At the r²SCAN level, an O atom (neighbours Zn at 1.97 Å (which has 4 O), Zn at 1.98 Å (4 O), In at 2.22 Å (6 O), In at 2.35 Å (5 O); 2.48 Å from the defect) at an O vacancy holding one H (charge +1; as H on metal; the missing O was bonded to 2 In and 1 Zn; nearest metals Zn at 2.1 Å, In at 2.1 Å, In at 2.1 Å, Ga at 3.0 Å and Zn at 3.5 Å) in melt-quenched amorphous InGaZnO4 (quench rate 3 K/ps) (remark: such values missed their lab check; a learned potential made the glass) shows a C_Q(¹⁷O) of -4.22 MHz and an EFG asymmetry parameter η of 0.67.